W on Ge's site in zinc-blende GeSi in F-43m (ordered model, charge -2) was studied in DFT-PBEsol (remark: from a small supercell, whose images affect the defect strongly), where its distance between W and its 4 nearest Si neighbours equals 2.37 Å and its W–Si bond-stretching stiffness for each of the 4 Si atoms closest to W equals 12.3 eV/Å².